Simulation summary

According to r2SCAN, CsFeMoO₅ (space group Pnma) (element: O) has an avg. screening shift (O 1s) of 1.38 eV.